Simulation summary

1. AlCpI adsorbed on Al-terminated NiAl(100): optB88-vdW//rev-vdW-DF2 (remark: the same calculation in rev-vdW-DF2 missed its lab check; an adsorbate's ring lies on the surface, and has nearly left its metal; some starts fell apart, so it may be short-lived) formation energy (reference phases: Al(s), CH4(g), HI(g), H2(g)) 1.95 eV
2. cyclo[CCHCHCHCHCH] adsorbed on Ir(100): r2SCAN+rVV10//rev-vdW-DF2 (remark: the same calculation in rev-vdW-DF2 missed its lab check) formation energy w.r.t. CH4(g) + H2(g) 5.08 eV
3. Rh(C2H4)Cp adsorbed on Rh(100): r2SCAN+rVV10//rev-vdW-DF2 (remark: the same calculation in rev-vdW-DF2 missed its lab check; a bond is so stretched that an adsorbate may be little more than its pieces; a pose with a barely broken bond is lower; some starts fell apart, so it may be short-lived) E_f [reference phases: Rh(s), CH4(g), H2(g)] 5.47 eV
4. CH3N(CH3)CH2CH2NCH3 adsorbed on the Al-terminated Ni2Al3(10-11) surface: r2SCAN+rVV10//rev-vdW-DF2 (remark: the same calculation in rev-vdW-DF2 missed its lab check) formation energy w.r.t. CH4(g) + NH3(g) + H2(g) 3.27 eV
5. near-interface oxygen vacancy in a-La2O3/a-SiO2, 5.8 Å into the amorphous SiO2 from interface 2, at a site bonded to 2 Si, Fermi level at the VBM of amorphous La2O3, against O2 molecules: r²SCAN (remark: one site in one model; not checked against measurements) formation energy of the +1 charge state 5.23 eV, formation energy of the 0 charge state 5.96 eV
6. substitutional carbon defect (C_Si) near the SiO2-on-SiC interface (4H polytype, (11-20) plane), 2.1 Å into the amorphous SiO2 from interface 2, at a site bonded to 4 O, Fermi level at the VBM of 4H-SiC, against graphite and Si: HSE (remark: one site in one model; includes a wider rearrangement of the stack; its rebonding leaves an atom further out short of a bond; involves a charge that breaks a bond of the interface's own; not converged with the cell's size; its depth differs with its charge; not checked against measurements) formation energy of the -2 charge state 11.19 eV
7. CH2N adsorbate on RuSi(110) in the CsCl structure, terminated by both Ru and Si, carrying 14.4 preadsorbed Si per nm², 0.97 nm² cell: rev-vdW-DF2 (remark: this method missed its lab check on clean surfaces) formation energy w.r.t. CH4(g) + NH3(g) + H2(g) 0.61 eV, adsorption energy difference from the bare surface (positive if weaker) -0.43 eV
8. COOH adsorbed on HfN(100) exposing both Hf and N atoms: RPBE//rev-vdW-DF2 (remark: the same calculation in rev-vdW-DF2 missed its lab check) formation energy w.r.t. H2O(g) + CH4(g) + H2(g) 1.18 eV